rev-vdW-DF2 gives an ordered monolayer of the alkene C8H8 (Ge-H* + R-CH=CH2 → Ge-CH2CH2R*, R = phenyl) on (111)-oriented germanium passivated with one hydrogen atom on each topmost atom (2-molecule cell, 4.81 molecules/nm²) (remark: this kind of calculation missed its lab check) a SAM thickness (uncoated surface's top atom to molecules' top atom, H atoms excluded) of 7.1 Å.
rev-vdW-DF2 gives an ordered monolayer of the thiol C11H25NS (R-SH → RS* + H*, R = 11-aminoundecyl, H* on a surface anion) on unmodified HfO2(001) in the monoclinic phase (1-molecule cell, 3.79 molecules/nm²) (remark: this kind of calculation missed its lab check) a SAM thickness (uncoated surface's top atom to molecules' top atom, H atoms excluded) of 11.1 Å.
rev-vdW-DF2 gives an ordered monolayer of the amine C8H19N (R-NH2 → RNH2*, R = octyl) on bare Pt(111) (4.28 molecules per nm², 2 per cell) (remark: this kind of calculation missed its lab check) a SAM thickness (uncoated surface's top atom to molecules' top atom, H atoms excluded) of 9.9 Å.
rev-vdW-DF2 predicts that an ordered monolayer of the phosphonic acid C10H6F17O3P (R-PO(OH)2 → RPO3H* + ½ H2, R = 1H,1H,2H,2H-perfluorodecyl) on unmodified cobalt (0001) (2-molecule cell, 3.81 molecules/nm²) (remark: this kind of calculation missed its lab check) has a SAM thickness (uncoated surface's top atom to molecules' top atom, H atoms excluded) of 16.0 Å.
rev-vdW-DF2 gives an ordered monolayer of the thiol C11H25NS (R-SH → RS* + ½ H2, R = 11-aminoundecyl) on unmodified tungsten (110) (2-molecule cell, 4.04 molecules/nm²) (remark: this kind of calculation missed its lab check) a SAM thickness (uncoated surface's top atom to molecules' top atom, H atoms excluded) of 12.8 Å.
rev-vdW-DF2 gives an ordered monolayer of the alcohol C4H10O (R-OH → RO* + ½ H2, R = butyl) on bare Mo(110) (3.58 molecules per nm², 1 per cell) (remark: this kind of calculation missed its lab check) a SAM thickness (uncoated surface's top atom to molecules' top atom, H atoms excluded) of 4.9 Å.
rev-vdW-DF2 gives an ordered monolayer of the carboxylic acid C13H26O2 (R-COOH → RCOO* + H*, R = dodecyl, H* on a surface anion) on clean α-Al2O3(1-102) surface (2-molecule cell, 2.74 molecules/nm²) (remark: this kind of calculation missed its lab check) a SAM thickness (uncoated surface's top atom to molecules' top atom, H atoms excluded) of 9.6 Å.
rev-vdW-DF2 gives an ordered monolayer of the sulfonic acid C18H38O3S (R-SO3H → RSO3* + ½ H2, R = octadecyl) on unmodified aluminum (111) (2-molecule cell, 4.15 molecules/nm²) (remark: this kind of calculation missed its lab check) a SAM thickness (uncoated surface's top atom to molecules' top atom, H atoms excluded) of 20.0 Å.